Formula; Symmetry; System; Method; Third- to second-order force ratio F3/F2 in percent at classical thermal displacements; 4ph percentage of the scattering rate of heat-carrying modes; Coherences' conductivity κC as a percentage of total lattice thermal conductivity
Li2W2O7; P-1; at 300 K; DFT-r2SCAN; 15; 7; 9